DFT results

ScSbTe₃ in R3m; HSE06; computed least direct gap 1.01 eV
CaZrN2 in R-3m; HSE06; computed least direct gap 2.13 eV